full-Heusler TaFe2Al (Fm-3m), pressurized to 4 GPa | LC-ωPBE | calculated smallest valence-to-conduction band gap at the same k-point 6.517 eV
Ba3SrPd4Ag2 (C2) | GAM | volume per atom 29.6 A^3/atom